DFT results

RPBE on rescaled r2SCAN geometries gives one carbon atom introduced into the amorphous Ir45Ta55 structure (single-cell result, rate-determining transition state of the easiest path percolating through the periodic cell, local environment Ir 1.99, Ta 2.06, Ta 2.12 Å, without zero-point energy) (remark: not checked against measurements; for H in metallic glasses such barriers are mostly above the measured ones; a learned potential made the glass) an activation energy for carbon permeation per atom, relative to diamond of 1.34 eV and an energy barrier to diffusion E_diff of 2.87 eV.